Simulation summary

The reaction NH2* + aniline → NHPh* + NH3 on AlN(0001), with NH2 on three in four of the top Al atoms and NH3 on the rest (1.00 nm² cell) was studied in rev-vdW-DF2//r²SCAN+rVV10 (remark: not checked against measurements; the polar slab has an unscreened field), where its ΔE_rxn (separated reactants → adsorbed products) equals 0.09 eV.
Within PBE0-D3(BJ)//ωB97X-D3(BJ), gaseous TaI5 (name: tantalum pentaiodide) (remark: not checked against measurements) is found to have an adiabatic IE with rearrangement upon ionization of 8.09 eV and an electron affinity (adiabatic) of 3.00 eV.
Within ωB97M-V without VV10//ωB97X-D3(BJ), gaseous InMe2(OSiH3) (name: dimethyl(siloxo)indium) is found to have a μ_tot of 3.49 D.
Within r²SCAN, the complex formed by Ge-site B and the Si vacancy in zinc-blende SiGe (atomically ordered alloy, net magnetization 2 μB/cell (q = -1), 1 μB/cell (q = -2)) (remark: the spin is unsure; the pair isn't bound at some charges; such values missed their lab check) is found to have a relaxation energy in charge state -1, from the equilibrium geometry of charge state -2 of 0.13 eV, a Huang–Rhys factor in charge state -1, starting from the geometry of charge state -2 of 9.2, an effective harmonic phonon energy of the q = -1 potential energy curve in the -1/-2 configuration coordinate diagram of 14 meV, a relaxation energy in charge state -2, from the equilibrium geometry of charge state -1 of 0.05 eV, a Huang–Rhys factor in charge state -2, starting from the geometry of charge state -1 of 3.8 and an effective harmonic phonon energy of the q = -2 potential energy curve in the -1/-2 configuration coordinate diagram of 13 meV.
Fe on Mg's site in MgAl2O4 spinel (Fd-3m) (with the pure elements as reservoirs) was studied in r²SCAN with HSE06 band edges (remark: not checked against measurements), where its formation energy (EF = Eg/2) equals 3.43 eV and its favoured charge state with the Fermi energy at the middle of the band gap equals 1 e.
Within HSE06 on r²SCAN geometries, Si₃Ge (P-4m2) containing 1.5×10²¹ In atoms/cm³ in place of 12.5% of the Ge atoms (long-range-ordered alloy, regularly spaced neutral dopants, constrained to the pristine r2SCAN cell, no SO coupling) (remark: not checked against measurements) is found to have a dopant-induced energy shift of the lowest-lying state split from the valence-band edge of -0.879 eV, a spectral weight of the lowest sublevel of the split valence band edge of 12 %, a doping shift ΔEv of the second-lowest-energy component of the split VB edge of 0.301 eV and a weight of the second-lowest split VBM level in the spectral function of 86 %.
Within r²SCAN, an O atom (bonded to 1 In, 1 Ga and 1 Zn; 3.71 Å from the defect) at an O vacancy holding one H (charge -1; as H on metal; the missing O was bonded to 2 In, 1 Ga and 1 Zn; nearest metals Zn at 2.1 Å, Ga at 2.2 Å, In at 2.6 Å, Ga at 3.2 Å and In at 3.2 Å) in low-density amorphous InGaZnO₄ (4.75 g/cm³) (remark: not checked against measurements; a learned potential made the glass; it may ionize in a larger cell; metals trap two of the electrons, and in HSE06 such forms are almost never as stable as charge +1; includes a lasting rearrangement of the glass; without the cell's charged background, about 0.2 eV higher per unit of positive charge; with the core hole its sign may differ) is found to have an O 1s binding energy shift without final-state effects, relative to the O average in the defect-free film of -0.34 eV and a change in the atom's initial-state O 1s binding energy on introducing the defect of -0.07 eV.
Within transition-state theory on HSE06-D3(BJ)//r²SCAN+rVV10, the reaction MoCl5 → MoCl4* + Cl* at a full inhibitor layer of (dimethylamino)trimethylsilane (bound by SiMe3(NMe2) → SiC4H12N* + CH3*; 0.9 per nm²) on bare amorphous Al2O3 (1.11 nm² cell, gas at 10 Pa) (remark: not checked against measurements; an unconfirmed saddle; one patch of a glass that a learned potential made; the product can fall back, so it assumes a further step that takes 1 s; with estimated vibrations) is found to have a log10 of the net rate per site in s⁻¹ at 250 °C, ignoring competing reactions of 2.9, a log10 of the net rate per site in s⁻¹ at 400 °C, ignoring competing reactions of -0.3 and a log10 of the net rate per site in s⁻¹ at 550 °C, ignoring competing reactions of -2.8.
Within BEEF-vdW on rev-vdW-DF2 geometries, an ordered monolayer of the thiol C6H6S (R-SH → RS* + H*, R = phenyl, H* on a surface anion) on (1̄11) face of bare monoclinic HfO₂ (areal density 2.29 nm⁻², 1-molecule supercell) (remark: not checked against measurements) is found to have a grafting energy per molecule from the vapour onto the ungrafted surface (favourable when negative) of -1.47 eV.
An In atom (bonded to 5 O; to 6 O without the defect; 3.69 Å from the defect) at interstitial H (charge -1; as a hydroxyl; nearest metals Zn at 2.5 Å, Zn at 2.6 Å, Ga at 2.9 Å, In at 3.4 Å and Ga at 3.5 Å) in a-InGaZnO (In:Ga:Zn = 1:1:2) was studied in HSE06 on r²SCAN geometries (remark: such values missed their lab check, which had only other elements; a learned potential made the glass; metals trap two of the electrons, and in HSE06 such forms are almost never as stable as charge +1), where its ¹¹⁵In quadrupolar coupling constant C_Q equals -150 MHz.
BI₃ adsorbed on the Mo(110) surface was studied in detailed balance with unit sticking on rev-vdW-DF2 (remark: this method missed its lab check on binding energies; some starts fell apart, so it may be short-lived), where its log10(k_des/s⁻¹) at 200 °C equals 1.1, its log10(k_des/s⁻¹) at 300 °C equals 3.7 and its log10(k_des/s⁻¹) at 400 °C equals 5.6.
Within HSE06 on r²SCAN geometries, substitutional Mg solute on the Zn site at a coherent (111) twin boundary in cubic zinc telluride (ZnTe) (F4̄3m) (twinned by rotation, not reflection, net charge 0) (remark: not checked against measurements) is found to have a ΔE_seg (site adjacent to the fault plane, nearest position, negative = segregation favored) of -0.011 eV.
an Al adatom on the (331) surface of fcc Al (bulk-terminated surface) was studied in r²SCAN (remark: not checked against measurements), where its Vineyard hopping prefactor ν, [1̄10] direction equals 3.9 THz and its imaginary frequency of the transition state for diffusion along [1̄10] (absolute value) equals 1.6 THz.
The complex formed by N-site C and the N vacancy in β-trisilicon tetranitride (P6₃/m) (charge -1, spin 1/2, on the N site with 3 Si at a mean 1.73 Å and the N site with 3 Si at a mean 1.74 Å, about Cs symmetry, nucleus: N with 3 Si at 1.73 to 1.74 Å, 4.16 Å from the atom with the most spin, mean of 2 alike) was studied in HSE06, where its net p-electron spin within the atom's projector augmented-wave sphere equals 0.002 electrons.
an adlayer of NH3 on Si/Ti-terminated C54-TiSi2(131) (axes a < b < c) (1.11 nm² cell) was studied in rev-vdW-DF2 (remark: not checked against measurements), where its mean energy of adsorption per adsorbed species at 0.9 nm⁻² (more negative = stronger binding, zero = unbound) equals -1.45 eV, its mean energy of adsorption per adsorbed species at 3.6 nm⁻² (more negative = stronger binding, zero = unbound) equals -1.12 eV, its mean energy of adsorption per adsorbed species at 5.4 nm⁻² (more negative = stronger binding, zero = unbound) equals -0.86 eV and its mean energy of adsorption per adsorbed species at 6.3 nm⁻² (more negative = stronger binding, zero = unbound) equals -0.77 eV.
CH3CH(CH3)CH(CH3)CH3 adsorbed on Ru(0001) was studied in r²SCAN+rVV10//rev-vdW-DF2 (remark: the same calculation in rev-vdW-DF2 missed its lab check), where its adsorbate binding energy (negative = attractive) equals -0.89 eV and its energy of formation from CH₄(g) and H₂(g) equals 2.70 eV.